{"formula": "Pd2SO", "sg": "Fmmm", "xc": "DFT (r2SCAN)", "density [g/cm^3]": 7.003, "mean NN distance [Å]": 2.165, "lattice parameter a [Å]": 6.488, "unit cell dimension b [Å]": 6.527, "c [Å]": 11.69, "average bond length from O to its 4 closest atoms [Å]": 2.143}
{"formula": "Rb2PdH6 (rubidium palladium hydride)", "sg": "Fm-3m", "case": "+0.8% uniaxial deformation along [110]", "xc": "DFT (r2SCAN)", "density [g/cm^3]": 3.027, "mean NN distance [Å]": 1.945, "minimum distance from Pd to its nearest neighbors [Å]": 1.629, "largest Pd–ligand distance in the first coordination shell [Å]": 1.629, "mean lateral strain ε_lat [%]": -0.230}
{"formula": "ordered Zn0.5Cd0.5Te", "sg": "Pmc21", "xc": "DFT (r2SCAN)", "density [g/cm^3]": 5.655, "mean NN distance [Å]": 2.696, "lattice parameter a [Å]": 4.451, "unit cell dimension b [Å]": 7.769, "c [Å]": 7.354, "⟨d⟩ from the Zn site to its 4 NNs [Å]": 2.662}
{"formula": "SrHfNiAs2 (strontium hafnium nickel arsenide)", "sg": "I-4m2", "xc": "DFT (r2SCAN)", "density [g/cm^3]": 7.275, "mean NN distance [Å]": 2.723, "lattice parameter a [Å]": 4.016, "c [Å]": 13.43, "⟨d⟩ from the Hf site to its 4 NNs [Å]": 2.569}
{"formula": "ordered BeS0.5Se0.5", "sg": "P-4m2", "xc": "DFT (r2SCAN)", "density [g/cm^3]": 3.387, "mean NN distance [Å]": 2.155, "lattice parameter a [Å]": 3.551, "c [Å]": 5.017, "⟨d⟩ from the Be site to its 4 NNs [Å]": 2.175}
{"formula": "AsBrTe", "sg": "P63mc", "xc": "rev-vdW-DF2", "density [g/cm^3]": 5.403, "mean NN distance [Å]": 2.836, "lattice parameter a [Å]": 3.963, "⟨d⟩ from the Te site to its 3 NNs [Å]": 2.796}
{"formula": "LaCuO2 (lanthanum copper oxide)", "sg": "C2/m", "xc": "hybrid DFT (HSE06)", "density [g/cm^3]": 5.377, "mean NN distance [Å]": 1.972, "average bond length from La to its 6 closest atoms [Å]": 2.441}
{"formula": "LiAuTe2 (lithium gold telluride)", "sg": "P3m1", "xc": "DFT (r2SCAN)", "density [g/cm^3]": 6.582, "mean NN distance [Å]": 2.673, "lattice parameter a [Å]": 4.021, "c [Å]": 8.274, "⟨d⟩ from the Li site to its 4 NNs [Å]": 2.768}